{"compound": "amorphous In-Ga oxide (In:Ga = 1:1)", "system": "O atom (bonded to 1 In and 2 Ga; 1.98 Å from the defect) at an O vacancy (charge +2; the missing O was bonded to 2 In and 1 Ga; nearest metals In at 2.1 Å, In at 2.7 Å, Ga at 3.0 Å, Ga at 3.1 Å and Ga at 3.2 Å)", "method": "HSE06 on r2SCAN geometries", "remark": "such values missed their lab check; a learned potential made the glass; includes a lasting rearrangement of the glass", "quadrupole coupling C_Q of ¹⁷O [MHz]": -5.66}
{"compound": "silicon", "system": "substitutional Mn dopant, charge -1, spin 2, about Cs symmetry, nucleus: Si with 3 Si at 2.33 Å and 1 Mn at 2.43 Å, 2.43 Å from the atom with the most spin", "method": "HSE06", "remark": "may be spin-contaminated; the isotropic part lacks core polarization", "principal ²⁹Si hyperfine value (smallest in size) [MHz]": 16.7, "principal ²⁹Si hyperfine value (middle in size) [MHz]": 17.4, "principal ²⁹Si hyperfine value (largest in size) [MHz]": 17.9}
{"compound": "dissociation of adsorbed CHCCHCCCH into adsorbed CHCCCHCC and H on Ru(101̄1)", "method": "harmonic transition-state theory on RPBE//rev-vdW-DF2", "log10 of the forward rate constant in s⁻¹ (200 °C)": 5.6, "log10 of the forward rate constant in s⁻¹ (300 °C)": 7.0, "log10 of the forward rate constant in s⁻¹ (400 °C)": 7.9, "log10 of the backward rate constant in s⁻¹ (300 °C, per site at unit coverages)": 5.1}
{"compound": "F-43m SiGe host with bismuth incorporated at 1.56% of the silicon lattice positions (3.7×10²⁰ cm⁻³)", "system": "ordered alloy, neutral dopants in a periodic supercell, undoped r2SCAN lattice parameters, without SOC", "method": "LAK on r2SCAN geometries", "remark": "the same calculation in HSE06 missed its lab check", "calculated change in the band gap on doping (between the host-like band edges) [eV]": -0.037}
{"compound": "gaseous GaHCl", "system": "name: chlorohydridogallium", "method": "ωB97M-V//ωB97X-D3(BJ)", "remark": "not checked against measurements", "vertical ionization energy [eV]": 8.63, "adiabatic ionization energy [eV]": 7.50, "vertical electron affinity [eV]": 1.44, "adiabatic electron affinity [eV]": 1.99, "anion vertical detachment energy [eV]": 2.39}
{"compound": "amorphous HfO2 with 6.7 OH per nm²", "system": "tetrakis(dimethylamido)molybdenum adsorbed, 1.19 nm² cell", "method": "r2SCAN+rVV10", "remark": "a structure isn't fully relaxed; one patch of a glass that a learned potential made", "shortest distance from the molecule's N to the surface's Hf [Å]": 2.36, "shortest distance from the molecule's Mo to the surface's O [Å]": 2.24, "shortest distance from the molecule's N to the surface's H [Å]": 1.73, "elongation of the molecule's most stretched Mo-N bond on adsorption [%]": 14, "net Bader charge of the adsorbed molecule [e]": 0.05}
{"compound": "monoclinic arsenic(III) selenide", "space_group": "C2/m, monoclinic", "system": "W interstitial, under the most favourable growth conditions for the dopant, Δμ_W = -1.43 eV relative to the elemental phase", "method": "r2SCAN+rVV10 with HSE06 band edges", "remark": "a lower state may be missing; not checked against measurements", "formation energy with Fermi level at valence band top (charge -1) [eV]": 4.11, "formation energy with Fermi level at valence band top (charge -2) [eV]": 4.96, "formation energy with Fermi level in mid gap [eV]": 3.11}
{"compound": "dissociative electron attachment to gas-phase SnH₂(OH)₂ forming OH⁻ and SnH₂(OH)", "method": "ωB97M-V//ωB97X-D3(BJ)", "remark": "not checked against measurements", "thermochemical threshold energy at 0 K [eV]": 2.23}
{"compound": "cubic BAs", "space_group": "F-43m", "system": "interstitial Fe, neutral, 2 unpaired electrons, 1e20 defects/cm³", "method": "r2SCAN + T-matrix and Boltzmann transport", "remark": "this method missed its lab check; leaves out scattering by the defect's spin or reorientation", "mean phonon-defect scattering rate (1.5 THz) [ns⁻¹]": 0.27, "mean phonon-defect scattering rate (2 THz) [ns⁻¹]": 0.97, "mean phonon-defect scattering rate (3 THz) [ns⁻¹]": 7.5, "mean phonon-defect scattering rate (4 THz) [ns⁻¹]": 53, "mean phonon-defect scattering rate (6 THz) [ns⁻¹]": 96, "mean phonon-defect scattering rate (8 THz) [ns⁻¹]": 61}
{"compound": "rocksalt MgO with 1 Mg replaced by Sr in a supercell of 16 formula units", "system": "stress-free, space group Im-3m", "method": "PBEsol", "remark": "not checked against measurements", "lowest zone-center optical phonon (32-atom cell, no LO-TO splitting) [cm-1]": 173, "highest zone-center optical phonon (32-atom cell, no LO-TO splitting) [cm-1]": 656}
{"compound": "NiI2 adsorbed on Si-terminated NiSi2(111)", "method": "r2SCAN+rVV10//rev-vdW-DF2", "remark": "the same calculation in rev-vdW-DF2 missed its lab check", "adsorption energy (negative if bound) [eV]": -3.30, "formation energy (against Ni(s), HI(g) and H2(g)) [eV]": -2.72}
{"compound": "gaseous RuO2Br2⁻", "system": "doublet, anion of: dibromodioxoruthenium", "method": "ωB97X-D3(BJ)", "zero-point energy [eV]": 0.186, "lowest harmonic wavenumber [cm-1]": 25, "highest harmonic wavenumber [cm-1]": 988}
{"compound": "one aluminum atom incorporated on the silicon sublattice of NiSi at 2.5 Å below the Ni/Si-terminated (111) face", "system": "indexed with b < a < c", "method": "RPBE on rescaled rev-vdW-DF2 geometries", "remark": "the same calculation in rev-vdW-DF2 missed its lab check on pure metals", "substitution energy (Al taken from solid Al, Si returned to solid Si) [eV]": -0.06, "segregation energy (from the like site 4.9 Å deep, negative if this site is favored) [eV]": 0.05}
{"compound": "CuAl2", "space_group": "I4/mcm", "system": "interstitial H, under 1 bar of H2, if no compound forms", "method": "r2SCAN", "remark": "not checked against measurements", "log10 of the solubility in H atoms per host atom (100 °C)": -8.9, "log10 of the solubility in H atoms per host atom (400 °C)": -6.3, "log10 of the solubility in H atoms per host atom (800 °C)": -5.1}
{"compound": "Si₃N₄ (amorphous, 4.3 NH₂ + 4.3 NH per nm²)", "system": "surface N atom (bonded to 3 Si, and to Hf of the adsorbate; 1.4 Å below the adsorbate-free surface's top heavy atom) beside reacted HfI4 (split into HfI3 (on N) and I (on Si)), surface concentration Γ = 0.86 nm⁻²", "method": "r2SCAN on r2SCAN+rVV10 geometries", "remark": "one small patch, and a learned potential made the glass; the surface is metastable, as it has a lower form; other products may be lower", "Bader charge of N (ground state) [e]": -2.25, "Bader charge of N (with the core hole, counting its charge) [e]": -1.72}
{"compound": "Co(Me-amd)2 adsorbed on Co/Si-terminated CoSi(100)", "system": "Me-amd: N,N'-dimethylacetamidinate", "method": "r2SCAN+rVV10//rev-vdW-DF2", "remark": "the same calculation in rev-vdW-DF2 missed its lab check; the energy of spin polarization is rev-vdW-DF2's; may be bound too weakly, as this method favours another spin; the slab's lower magnetic state isn't used", "adsorption energy (negative if bound) [eV]": -4.98}
{"compound": "Pt(111) (clean surface)", "system": "H2 adsorbed on a full inhibitor layer of (dimethylamino)trimethylsilane (bound by SiMe3(NMe2) → SiC5H14N* + ½ H2; 1.8 per nm²), A = 1.67 nm², P = 10 Pa", "method": "transition-state theory on rev-vdW-DF2//r2SCAN+rVV10", "remark": "r2SCAN+rVV10 missed its lab check on layers' densities and losses", "log10 of the equilibrium fractional coverage by the intact molecule, ignoring reactions (250 °C)": -8.9}
{"compound": "gas-phase silylation Ru(C2H5)Cp(CO)2 + SiH4 → Ru(C2H5)(SiH3)(CO)2 + CpH", "method": "transition-state theory with Eckart tunneling on PBE0-D3(BJ)//ωB97X-D3(BJ)", "remark": "not checked against measurements", "log10 of the rate constant in cm³ molecule⁻¹ s⁻¹ (100 °C, high-pressure limit)": -37.0, "log10 of the rate constant in cm³ molecule⁻¹ s⁻¹ (200 °C, high-pressure limit)": -32.1, "log10 of the rate constant in cm³ molecule⁻¹ s⁻¹ (300 °C, high-pressure limit)": -28.8, "log10 of the rate constant in cm³ molecule⁻¹ s⁻¹ (400 °C, high-pressure limit)": -26.5}
{"compound": "gas-phase reaction Ir(hfac)(cod) + H2 → IrH(cod) + Hhfac", "system": "cod: 1,5-cyclooctadiene, hfac: hexafluoroacetylacetonato", "method": "ωB97M(2)//PBE0-D3(BJ)", "remark": "not checked against measurements", "reaction enthalpy at 298 K [kJ/mol]": 223.3}
{"compound": "Mo((CH3)3CN)2(N(CH3)2)2 adsorbed on Si-terminated Mo5Si3(110)", "method": "r2SCAN+rVV10//rev-vdW-DF2", "remark": "the same calculation in rev-vdW-DF2 missed its lab check; some starts fell apart, so it may be short-lived", "adsorption energy (negative if bound) [eV]": -2.60, "formation energy (against Mo(s), CH4(g), NH3(g) and H2(g)) [eV]": 9.39}
{"compound": "tetragonal (P42/nmc) HfO2 with La on 12.5% of the cation sites and Nb on 12.5% of the cation sites", "system": "stress-free, one quasi-random Hf24La4Nb4O64 cell", "method": "HSE06", "remark": "not checked against measurements; the tetragonal cell is distorted, and is tetragonal only on average", "shortest edge of the pseudocubic cell [Å]": 5.137, "middle edge of the pseudocubic cell [Å]": 5.156, "longest edge of the pseudocubic cell [Å]": 5.291}
{"compound": "aniline adsorbed on TiN(111), with a full layer of O in the places of the next N", "system": "coverage 1.08 per nm², intact", "method": "r2SCAN+rVV10", "remark": "an idealized termination; a bond of the surface opens", "net Bader charge on the adsorbate [e]": 0.23, "work function change on adsorption [eV]": -2.34}
{"compound": "P-doped amorphous SiO2 (PSG) with eight Si atoms for every P atom (simulation cell Si₃₂P₄O₇₄)", "system": "reaction P-O + NH3 → P-NH2 + H-O of one molecule with one P-O bond, in the reaction product of one representative 1.55 Å bond between the attacked P, bound to 4 O, and the leaving O, bridging 1 P and 1 Si at 147°", "method": "r2SCAN+rVV10", "remark": "the glass is a bond-switching model", "Bader charge of the attacked P [e]": 3.70, "Bader charge of the leaving O [e]": -1.46, "Bader charge of the molecule's N [e]": -1.65, "Bader charge of the transferred H [e]": 0.66}
{"compound": "structurally distorted (100)-oriented cubic TaN with a bare surface", "system": "O atom (bonded to 2 H, and to Ta of the surface) of intact adsorbed H2O, surface concentration Γ = 0.65 nm⁻²", "method": "r2SCAN on r2SCAN+rVV10 geometries", "remark": "the thin slab distorts; the surface is metastable, as it has a lower form; at best metastable, as a reacted form is lower", "Bader charge of O (ground state) [e]": -1.32, "Bader charge of O (with the core hole, counting its charge) [e]": -1.02, "adsorbate's gain of Bader electrons with the core hole (which overstates the charge transfer)": 0.73}